Simulation summary

Crystal & Symmetry & Case & Theory & Remark & ε(+1/0) − E$_{VBM}$ in the bulk [eV] \\
\hline
InP (indium phosphide) & No. 216 & oxygen replacing phosphorus at the indium core of the Lomer edge dislocation, Burgers vector 1/2⟨110⟩, line along ⟨110⟩, glide plane (001), core structure: 5/7 ring, one defect per 16.7 Å of line & r²SCAN & not checked against measurements; the crystal between the cell's cores is strongly sheared & 0.87 \\